Simulation summary

When thortveitite (Sc2Si2O7) (C2/m) (+1.2% biaxial strain in the (001) plane) is calculated with rigid-ion Morse (force field), the strain energy Es is 2.343 meV/atom and the mean in-plane stress (negative in compression) is 2.640 GPa.

We ran RS-DDH on ordered Mg0.5Zn0.5Se (P-4m2, No. 115) (superlattice with 4/4 periodicity) and found that its calculated band gap Eg is 2.95 eV.

We ran DFT (r2SCAN) on Ta6Zn2AlIn3 (I4mm) and found that its lowest Γ-point phonon frequency excluding acoustic modes (imaginary reported as negative) is 59.77 cm-1.

We ran DFT (r2SCAN) on LaOsSi3 (I4mm) (-1% biaxial strain in the (001) plane) and found that its out-of-plane strain normal to (001) is 0.726 %.